At the r2SCAN level, AlZnAu2Cu (#11) shows a small-sphere absorption in water over the 400–700 nm range of 15 μm²/μm³ and a small-sphere absorption in water over the 700–1350 nm range of 3.2 μm²/μm³.